Simulation summary

PBEsol on r2SCAN geometries run on added Ga atom in a-Ru50Zr50, geometry-optimized from the largest cavities, site average (remark: the same calculation in r2SCAN missed its lab check; a learned potential made the glass; single hops understate the barrier to diffusion) finished: smallest single-jump activation barrier = 1.14 eV
RPBE on r2SCAN geometries run on added Sn atom in a-Ta39Al14N47, geometry-optimized from the largest cavities, site average (remark: the same calculation in r2SCAN missed its lab check; a learned potential made the glass; single hops understate the barrier to diffusion) finished: smallest single-jump activation barrier = 1.83 eV, insertion energy at the transition state of the easiest hop, with respect to bulk Sn = 4.39 eV
r2SCAN meta-GGA run on an extra Pt atom in amorphous Cu50Zr50, relaxed from the largest voids, mean over sites (remark: this method missed its lab check; a learned potential made the glass; other atoms move most in some hops; single hops understate the barrier to diffusion) finished: smallest single-jump activation barrier = 0.96 eV
r2SCAN meta-GGA run on an extra Li atom in amorphous MoN, relaxed from the largest voids, mean over sites (remark: this method missed its lab check; a learned potential made the glass; the glass settled further at some sites; single hops understate the barrier to diffusion) finished: smallest single-jump activation barrier = 1.02 eV, insertion energy at the transition state of the easiest hop, with respect to bulk Li = 0.09 eV
PBEsol on r2SCAN geometries run on added Li atom in a-W50Si20N30, geometry-optimized from the largest cavities, site average (remark: the same calculation in r2SCAN missed its lab check; a learned potential made the glass; single hops understate the barrier to diffusion) finished: smallest single-jump activation barrier = 1.62 eV, insertion energy at the transition state of the easiest hop, with respect to bulk Li = 1.01 eV
r2SCAN meta-GGA run on an extra Zr atom in amorphous W64B20N16, relaxed from the largest voids, mean over sites (remark: this method missed its lab check; a learned potential made the glass; other atoms move most in some hops; single hops understate the barrier to diffusion) finished: smallest single-jump activation barrier = 2.77 eV, insertion energy at the transition state of the easiest hop, with respect to bulk Zr = 2.38 eV
RPBE on r2SCAN geometries run on added Ag atom in a-Pd80Si20, geometry-optimized from the largest cavities, site average (remark: the same calculation in r2SCAN missed its lab check; a learned potential made the glass; single hops understate the barrier to diffusion) finished: smallest single-jump activation barrier = 0.82 eV
r2SCAN meta-GGA run on an extra Mg atom in amorphous Ir45Ta55, relaxed from the largest voids, mean over sites (remark: this method missed its lab check; a learned potential made the glass; single hops understate the barrier to diffusion) finished: smallest single-jump activation barrier = 1.62 eV